With r2SCAN with spin–orbit coupling, we obtain for electrons in GaSiTe (R-3m) (remark: The undoped crystal's own electrons and holes change the coefficient by 10 μV/K or more up to 10¹⁸ per cm³ at 900 K, and the second set's often at heavier doping and lower temperature too. Those values hang on the gap, and on giving electrons and holes the same relaxation time. r2SCAN usually makes a gap too narrow. HSE06 gives these bands a gap of 1.08 eV) a thermoelectric power (TEP) at 300 K with doping of 1e+18 per cubic centimetre of -482 μV K⁻¹, a thermoelectric power (TEP) at 300 K with doping of 1e+19 per cubic centimetre of -287 μV K⁻¹, a thermoelectric power (TEP) at 300 K with doping of 1e+20 per cubic centimetre of -118 μV K⁻¹ and a thermoelectric power (TEP) at 300 K with doping of 1e+21 per cubic centimetre of -47 μV K⁻¹.

Calculations on free holes in InSiTe (R-3m) with HSE06 with spin–orbit coupling yield a thermoelectric power (TEP) at 300 K with doping of 1e+18 per cubic centimetre of 372 μV K⁻¹, a thermoelectric power (TEP) at 300 K with doping of 1e+19 per cubic centimetre of 187 μV K⁻¹ and a thermoelectric power (TEP) at 300 K with doping of 1e+20 per cubic centimetre of 60 μV K⁻¹.

Calculations on free holes in Na₃BS₃ (C2/c) with HSE06 with spin–orbit coupling yield a thermoelectric power (TEP) at 300 K with doping of 1e+18 per cubic centimetre of 707 μV K⁻¹, a thermoelectric power (TEP) at 300 K with doping of 1e+19 per cubic centimetre of 509 μV K⁻¹, a thermoelectric power (TEP) at 300 K with doping of 1e+20 per cubic centimetre of 313 μV K⁻¹ and a thermoelectric power (TEP) at 300 K with doping of 1e+21 per cubic centimetre of 138 μV K⁻¹.

Calculations on free holes in SrCaAs₂O₇ (P-1) with HSE06 with spin–orbit coupling (remark: The holes are so heavy that they may hop rather than move in bands, which the calculation assumes) yield a thermoelectric power (TEP) at 300 K with doping of 1e+18 per cubic centimetre of 764 μV K⁻¹, a thermoelectric power (TEP) at 300 K with doping of 1e+19 per cubic centimetre of 566 μV K⁻¹, a thermoelectric power (TEP) at 300 K with doping of 1e+20 per cubic centimetre of 367 μV K⁻¹ and a thermoelectric power (TEP) at 300 K with doping of 1e+21 per cubic centimetre of 164 μV K⁻¹.